crystal  space group  case  theory  remark  result  experiment
ordered InSe0.5S0.5  P63mc, no. 186  -  HSE06+D3  -  mean atomic volume 28.6 Å3/atom  -
Co4FeGa8Ru  P4/mmm, no. 123  -  BEEF-vdW  -  electronic density of states near the Fermi level (within about 0.4 eV) 0.473 states/eV per atom; spin polarization P close to the Fermi level -2.48 %; largest single-site spin moment (m_max) 0.765 μ_B  -
Au2Ge2Sr  Cmme, no. 67  As dopant on a Ge site (4-fold site), 1 in 12  r2SCAN  -  electronic density of states near the Fermi level (within about 0.4 eV) 0.377 states/eV per atom  -
La8P3Se5  R-3m, no. 166  neutral missing Se atom (site 2 of 3), 32-atom cell, from the pure elements  r²SCAN+SOC  doubtful: it includes the strain energy of another functional's geometry  E_f 5.16 eV  -
ordered Sc4Sn0.5Ge1.5N  Amm2, no. 38  -  r2SCAN  -  mean atomic volume 18.8 Å3/atom  -
AgPtRu2  R3m, no. 160  (11-20) surface plane, 6.8 Å film  BEEF-vdW  -  workfunction 4.73 eV  -
AuNb6Rh  Pm-3, no. 200  neutral missing Au atom, 32-atom cell  r2SCAN  -  electronic density of states near the Fermi level (within about 0.4 eV) 0.962 states/eV per atom  -
V2O3  C2/m  (100) surface, 14.9 Å film  PBEsol  -  theoretical energy band gap 0.00 eV  bulk V2O3 (phase not stated): band gap = 0.66 eV (70 K)
barium hexafluorostannate  R-3m, no. 166  -  PBEsol  -  mean atomic volume 15.0 Å3/atom  -
Ni2CuAl4  R-3m  -  MACE-MPA-0 (machine-learned potential)  -  wavenumber of the lowest-lying optical phonon at the Brillouin zone centre (negative if imaginary) 117.1 1/cm  -
N5Nb2Zr3  C2/m, no. 12  -  r²SCAN+D3(BJ)-ATM+SOC  doubtful: it includes the strain energy of another functional's geometry  E_f -1.68 eV per atom  -
Cs2I3K  P-3m1, no. 164  (11-20) surface plane, 10.5 Å film  r²SCAN+SOC  doubtful: it includes the strain energy of another functional's geometry  E_surf 0.16 J/m^2  -
Mg4AuZn3  R-3m  -  r²SCAN+SOC  doubtful: it includes the strain energy of another functional's geometry  E_f -0.22 eV per atom  -
Ag8MgSn2  C2/m, no. 12  (110) surface plane, 7.9 Å film  PBEsol  -  E_surf 1.07 J/m^2  -
HfMoSb4  Cm, no. 8  neutral Mo on the Hf site, 48-atom cell, from the pure elements  r2SCAN  -  E_f 1.72 eV  -
CoSi2Ta2  C2/m, no. 12  (100) surface plane, 16.8 Å film  r2SCAN  -  mean distance to the closest neighbouring atom 2.386 Å; height difference between the highest and lowest nuclei in the film 16.27 Å; smallest interatomic separation 2.165 Å  -